DFT results

r2SCAN with HSE06 band edges run on RuAl on SiGe(001) (remark: this method failed its lab check) finished: electron Schottky barrier = 0.74 eV, hole Schottky barrier = 0.29 eV
r2SCAN+rVV10 with HSE06 band edges run on monolayer SnS2 on Nb(110) (remark: the sheet didn't stay whole; this method failed a lab check: a barrier's change between two contacts, against spectra) finished: electron Schottky barrier = 1.225 eV, hole Schottky barrier = 1.238 eV
r2SCAN+rVV10 with HSE06 band edges run on YB4(001) [P4/mbm]/Ba2HfS4(001) [I4/mmm] (remark: this method failed a lab check: a barrier's change between two metals on one substrate) finished: electron Schottky barrier = -0.39 eV, hole Schottky barrier = 2.01 eV
r2SCAN with HSE06 band edges run on MgAu on AlGaN2(0001) (remark: this method failed its lab check) finished: electron Schottky barrier = 2.06 eV, hole Schottky barrier = 2.12 eV
r2SCAN+rVV10 with HSE06 band edges run on film of Rh(001) on SrHfO3(001) (orthorhombic perovskite type) finished: electron Schottky barrier = 2.34 eV
r2SCAN+rVV10 with HSE06 band edges run on P63/mmc Ti2AlN(10-10) on R-3m MgCN2(01-12) (remark: this method failed a lab check: a barrier's change between two metals on one substrate) finished: electron Schottky barrier = 1.75 eV, hole Schottky barrier = 3.28 eV
r2SCAN with HSE06 band edges run on Ni3Al on top of Ge(001) (remark: this method failed its lab check) finished: electron Schottky barrier = 0.44 eV, hole Schottky barrier = 0.21 eV
r2SCAN+rVV10 with HSE06 band edges run on Co(110) [Fm-3m]/HfS3(001) [P2_1/m] (remark: this method failed a lab check: a barrier's change between two metals on one substrate) finished: electron Schottky barrier = 0.26 eV, hole Schottky barrier = 1.68 eV
r²SCAN run on substitutional Pd on the Co site at the CoSi2(001)/Si(001) interface (7-fold model), 1.69 x 10^14 cm^-2 (remark: an idealized interface; this method failed its lab check) finished: n-type Schottky barrier height = 0.44 eV, p-type SBH = 0.33 eV
r2SCAN+rVV10 with HSE06 band edges run on MoC(10-10) [P-6m2]/ZnIn2Te4(100) [I-4] (remark: this method failed a lab check: a barrier's change between two metals on one substrate) finished: electron Schottky barrier = 0.63 eV, hole Schottky barrier = 0.82 eV
r2SCAN+rVV10 with HSE06 band edges run on LaMg2(111) [Fd-3m]/Ca2Pt3O8(0001) [R-3m] (remark: this method failed a lab check: a barrier's change between two metals on one substrate) finished: electron Schottky barrier = 1.49 eV, hole Schottky barrier = 1.47 eV
r2SCAN+rVV10 with HSE06 band edges run on film of Ir(111) on La2SiO5(−101) (X1 oxyorthosilicate type) finished: electron Schottky barrier = 3.51 eV